Calculations on an O atom (bonded to 1 In, 1 Ga and 2 Zn; 3.04 Å from the defect) at interstitial H (charge -1; as H on metal; nearest metals Zn at 1.7 Å, Zn at 1.7 Å, Ga at 2.6 Å, Zn at 2.7 Å and Ga at 3.0 Å) in a-InGaZnO (In:Ga:Zn = 1:3:6) with LAK on r2SCAN geometries (remark: such values missed their lab check; a learned potential made the glass; usually not the lowest form at this charge) yield a ¹⁷O C_Q of 1.27 MHz. With DFT-r2SCAN, we obtain for an O atom (bonded to 3 In; 3.89 Å from the defect) at interstitial H (charge -1; as a hydroxyl; nearest metals Ga at 2.4 Å, In at 2.5 Å, Zn at 2.7 Å, In at 2.9 Å and In at 3.0 Å) in low-density amorphous InGaZnO₄ (4.75 g/cm³) (remark: such values missed their lab check; a learned potential made the glass; metals trap two of the electrons, and in HSE06 such forms are almost never as stable as charge +1) a ¹⁷O C_Q of 4.40 MHz and a quadrupolar asymmetry parameter η_Q of 0.50.